| crystal | symmetry | system | method | remark | result |
|---|---|---|---|---|---|
| cubic GaP | - | substitutional Zr on the Ga site (Zr_Ga), defect charge of +1 | DFT-r2SCAN | - | average net Bader charge of 4 phosphorus atoms at a distance of 2.5 Å from the defect centre -1.01 e; average net Bader charge of 12 gallium atoms at a distance of 3.9 Å from the defect centre 0.80 e; Q_P (Bader, single atom at r = 4.5 Å from the defect centre) -0.80 e |
| WSi2 | I4/mmm, tetragonal | P trapped at a vacancy of Si, P adjacent to 5 W and 9 Si | DFT-r2SCAN | - | Bader charge on P -0.76 e; QTAIM atomic basin volume of P 14.4 Å3 |
| bare InP(110) | - | surface P atom (bonded to H and 3 In; 0.4 Å below the adsorbate-free surface's top heavy atom) beside the adsorbed product of the step MeOH → OMe* + H* (MeOH dissociates at a bond to H), coverage 0.68 per nm² | r2SCAN on r2SCAN+rVV10 geometries | the product may have lower forms | atoms-in-molecules (AIM) charge on P in the ground state -0.17 e; Bader charge on P in the core-hole state, including the charge of the hole -0.52 e |